r2SCAN with HSE06 band edges gives an indium atom occupying a zinc lattice site in RbZn2(HPO4)(PO4) (space group No. 2) (on the 2i (0.31, 0.39, 0.89) site) a transition level above valence band (+1/-1) of 4.01 eV and a transition level below conduction band (+1/-1) of 1.94 eV.
hybrid DFT (HSE06) predicts that a chlorine atom occupying a selenium lattice site in pyrite-type MgSe2 (remark: further charges may be stable) has a transition level above valence band (0/-1) of 1.18 eV and a transition level below conduction band (0/-1) of 1.46 eV.
DD-RSH-CAM gives a missing potassium atom in K2Zr(BO3)2 (space group No. 166) (remark: further charges may be stable) a transition level above valence band (0/-1) of 1.64 eV and a transition level below conduction band (0/-1) of 5.96 eV.
r2SCAN with HSE06 band edges predicts that Zr on Tm's site in TmAgSe2 (space group P212121) (remark: 4f levels left out) has a transition level above valence band (+1/0) of 1.28 eV and a transition level below conduction band (+1/0) of 0.77 eV.
hybrid DFT (HSE06) predicts that a pair made of a missing yttrium atom and a germanium atom occupying an yttrium lattice site in bixbyite Y2O3 (remark: the host may rearrange around Ge_Y–v_Y(+1)) has a transition level above valence band (+1/-2) of 1.75 eV and a transition level below conduction band (+1/-2) of 3.91 eV.
r2SCAN with HSE06 band edges gives Al on Zn's site in chalcopyrite ZnSiP2 (space group I-42d) a transition level above valence band (+1/0) of 1.95 eV and a transition level below conduction band (+1/0) of 0.04 eV. In the lab, ZnSiP2 (I-42d) shows a defect level below the conduction band of 0.041 eV (for Al, donor, conductivity and Hall effect).
r2SCAN+rVV10 with HSE06 band edges gives an arsenic atom occupying a sulfur lattice site in Rb2S2 (space group No. 189) (4h site at (1/3, 2/3, 0.18)) a transition level above valence band (+1/0) of 0.67 eV, a transition level below conduction band (+1/0) of 2.01 eV, a transition level above valence band (0/-1) of 2.05 eV and a transition level below conduction band (0/-1) of 0.62 eV.
r2SCAN+rVV10 with HSE06 band edges predicts that F on Te's site in Y2TeSe2 (space group Immm) has a transition level above valence band (+1/0) of 2.11 eV and a transition level below conduction band (+1/0) of 0.03 eV.
r2SCAN with HSE06 band edges predicts that an antimony atom occupying a germanium lattice site in wurtzite-stannite Cu2ZnGeS4 has a transition level above valence band (+1/0) of 0.71 eV, a transition level below conduction band (+1/0) of 1.07 eV, a transition level above valence band (0/-1) of 1.14 eV and a transition level below conduction band (0/-1) of 0.63 eV.
hybrid DFT (HSE06) predicts that a carbon atom occupying an arsenic lattice site in Ca3Al2As4 (space group No. 15) (crystallographic site 8f, atomic coordinates (0.15, 0.09, 0.94)) has a transition level above valence band (0/-1) of 0.01 eV and a transition level below conduction band (0/-1) of 1.72 eV.
hybrid DFT (HSE06) gives a molybdenum atom occupying a tantalum lattice site in Ta2Ni3S8 (space group No. 55) (remark: further charges may be stable) a transition level above valence band (+1/0) of 0.61 eV and a transition level below conduction band (+1/0) of 0.48 eV.
hybrid DFT (HSE06) predicts that a sulfur atom occupying a phosphorus lattice site in FeSi4P4 (space group No. 1) (Wyckoff position 1a (0.16, 0.01, 0.31)) has a transition level above valence band (+1/0) of 1.83 eV and a transition level below conduction band (+1/0) of 0.04 eV.